Calculated properties

amorphous In-Ga oxide (In:Ga = 2:1), O atom (bonded to 1 In and 2 Ga; to 2 In and 2 Ga without the defect; 2.90 Å from the defect) at an O vacancy (charge +2; the missing O was bonded to 2 In and 1 Ga; nearest metals In at 2.2 Å, In at 2.2 Å, Ga at 2.9 Å, In at 3.1 Å and Ga at 3.2 Å)
functional: r²SCAN
remark: such values missed their lab check; a learned potential made the glass; the sign means little, as η is near 1
¹⁷O quadrupole coupling C_Q (eQV_zz/h): 5.17 MHz
electric field gradient asymmetry parameter: 0.91

a-In–Ga–Zn–O with cation ratio In:Ga:Zn = 1:4:1, O atom (bonded to 3 Ga at 1.88 to 1.90 Å), no defects, quench #6
functional: LAK on r²SCAN geometries
remark: such values missed their lab check; a learned potential made the glass
¹⁷O quadrupole coupling C_Q (eQV_zz/h): 5.76 MHz

a-InGaZnO4 model prepared by cooling at 270 K/ps, O atom (bonded to 3 In and 1 Zn; 3.08 Å from the defect) at an O vacancy with one H 4.0 Å away (charge +1; as H on metal; the missing O was bonded to 1 In and 2 Zn; the metals nearest to the vacant site are Zn at 1.8 Å, In at 2.2 Å, Zn at 2.3 Å, In at 2.8 Å and Ga at 3.1 Å)
functional: LAK on r²SCAN geometries
remark: such values missed their lab check; a learned potential made the glass; includes a lasting rearrangement of the glass; the sign means little, as η is near 1
¹⁷O quadrupole coupling C_Q (eQV_zz/h): -1.85 MHz

Ga-Zn-O in the amorphous phase (Ga:Zn at. ratio 1:5), O atom (bonded to 1 Ga and 3 Zn; 3.36 Å from the defect) (the higher in coupling of 2 such) at an O vacancy (charge +2; the missing O was bonded to 2 Ga and 1 Zn; nearest metals Ga at 1.9 Å, Zn at 2.2 Å, Zn at 3.3 Å, Zn at 3.5 Å and Zn at 3.5 Å)
functional: r²SCAN
remark: such values missed their lab check; a learned potential made the glass; includes a lasting rearrangement of the glass
¹⁷O quadrupole coupling C_Q (eQV_zz/h): 2.47 MHz
electric field gradient asymmetry parameter: 0.71

In-Ga-O in the amorphous phase (In:Ga at. ratio 3:1), O atom (bonded to 4 In; 2.28 Å from the defect) at an O vacancy (charge +2; the missing O was bonded to 4 In; nearest metals In at 2.1 Å, In at 2.2 Å, In at 2.4 Å, In at 2.6 Å and In at 3.5 Å)
functional: HSE06 on r²SCAN geometries
remark: such values missed their lab check; a learned potential made the glass; the structure isn't a minimum in HSE06
¹⁷O quadrupole coupling C_Q (eQV_zz/h): 3.33 MHz

amorphous Ga-Zn oxide (Ga:Zn = 2:1), O atom (bonded to 2 Ga and 1 Zn; 2.79 Å from the defect) at an O vacancy (charge +2; the missing O was bonded to 2 Ga and 1 Zn; nearest metals Zn at 1.9 Å, Ga at 1.9 Å, Ga at 3.0 Å, Zn at 3.3 Å and Ga at 3.5 Å)
functional: r²SCAN
remark: such values missed their lab check; a learned potential made the glass
¹⁷O quadrupole coupling C_Q (eQV_zz/h): 5.11 MHz
electric field gradient asymmetry parameter: 0.25

In-Zn-O in the amorphous phase (In:Zn at. ratio 1:2), O atom (bonded to 1 In and 3 Zn at 1.96 to 2.23 Å), no defects, quench #5
functional: r²SCAN with semicore states
remark: such values missed their lab check; a learned potential made the glass
¹⁷O quadrupole coupling C_Q (eQV_zz/h): 3.77 MHz

In-Ga-O in the amorphous phase (In:Ga at. ratio 1:1), O atom (bonded to 2 In and 2 Ga; 3.42 Å from the defect) at interstitial H (charge +1; as a hydroxyl; nearest metals In at 2.5 Å, Ga at 2.5 Å, Ga at 2.7 Å, Ga at 3.1 Å and Ga at 3.1 Å)
functional: r²SCAN
remark: such values missed their lab check; a learned potential made the glass; includes a lasting rearrangement of the glass
¹⁷O quadrupole coupling C_Q (eQV_zz/h): 3.25 MHz
electric field gradient asymmetry parameter: 0.59

a-In–Ga–Zn–O with cation ratio In:Ga:Zn = 10:1:1, O atom (bonded to 3 In at 1.97 to 2.20 Å), no defects, quench #5
functional: r²SCAN with semicore states
remark: such values missed their lab check; a learned potential made the glass
¹⁷O quadrupole coupling C_Q (eQV_zz/h): 3.72 MHz

a-In–Ga–Zn–O with cation ratio In:Ga:Zn = 1:2:1, O atom (bonded to 2 Ga and 1 Zn at 1.82 to 1.91 Å), no defects, quench #8
functional: r²SCAN with semicore states
remark: such values missed their lab check; a learned potential made the glass
¹⁷O quadrupole coupling C_Q (eQV_zz/h): 6.00 MHz

Ga-Zn-O in the amorphous phase (Ga:Zn at. ratio 5:1), O atom (bonded to 2 Ga and 1 Zn; 2.58 Å from the defect) at interstitial H (charge +1; as a hydroxyl; nearest metals Ga at 2.3 Å, Ga at 2.4 Å, Ga at 2.7 Å, Ga at 2.9 Å and Ga at 3.0 Å)
functional: HSE06 on r²SCAN geometries
remark: such values missed their lab check; a learned potential made the glass; the sign means little, as η is near 1
¹⁷O quadrupole coupling C_Q (eQV_zz/h): 5.51 MHz

a-In–Ga–Zn–O with cation ratio In:Ga:Zn = 1:3:6, O atom (neighbours Ga at 1.85 Å (which has 4 O), Zn at 2.01 Å (3 O), Zn at 2.07 Å (5 O), Ga at 2.13 Å (5 O); 2.76 Å from the defect) at an O vacancy (charge 0; the missing O was bonded to 1 Ga and 3 Zn; nearest metals Zn at 1.7 Å, Zn at 1.7 Å, Zn at 1.9 Å, Ga at 2.1 Å and Ga at 3.3 Å)
functional: r²SCAN
remark: such values missed their lab check; a learned potential made the glass
¹⁷O quadrupole coupling C_Q (eQV_zz/h): -2.84 MHz
electric field gradient asymmetry parameter: 0.40

In-Zn-O in the amorphous phase (In:Zn at. ratio 2:1), O atom (bonded to 3 In and 1 Zn; to 2 In and 2 Zn without the defect; 1.94 Å from the defect) at an O vacancy (charge +2; the missing O was bonded to 3 In and 1 Zn; nearest metals In at 2.0 Å, Zn at 2.4 Å, In at 2.5 Å, In at 2.6 Å and Zn at 3.2 Å)
functional: HSE06 on r²SCAN geometries
remark: such values missed their lab check; a learned potential made the glass
¹⁷O quadrupole coupling C_Q (eQV_zz/h): 3.03 MHz

amorphous In-Ga oxide (In:Ga = 1:2), O atom (bonded to 2 In and 1 Ga at 1.87 to 2.15 Å), defect-free, quenched sample 6
functional: r²SCAN with semicore states
remark: such values missed their lab check; a learned potential made the glass
¹⁷O quadrupole coupling C_Q (eQV_zz/h): 4.07 MHz

Ga-Zn-O in the amorphous phase (Ga:Zn at. ratio 1:2), O atom (bonded to 4 Zn; 2.83 Å from the defect) at an O vacancy holding one H (charge -1; as H on metal; the missing O was bonded to 1 Ga and 3 Zn; nearest metals Zn at 1.8 Å, Zn at 1.9 Å, Ga at 2.3 Å, Zn at 2.4 Å and Zn at 3.3 Å)
functional: LAK on r²SCAN geometries
remark: such values missed their lab check; a learned potential made the glass; metals trap two of the electrons, and in HSE06 such forms are almost never as stable as charge +1; includes a lasting rearrangement of the glass
¹⁷O quadrupole coupling C_Q (eQV_zz/h): -1.49 MHz

In-Ga-O in the amorphous phase (In:Ga at. ratio 1:5), O atom (bonded to 3 Ga; 2.81 Å from the defect) at interstitial H (charge -1; as H on metal; nearest metals Ga at 1.5 Å, In at 2.2 Å, Ga at 2.7 Å, Ga at 3.1 Å and Ga at 3.2 Å)
functional: HSE06 on r²SCAN geometries
remark: such values missed their lab check; a learned potential made the glass; usually not the lowest form at this charge
¹⁷O quadrupole coupling C_Q (eQV_zz/h): 3.87 MHz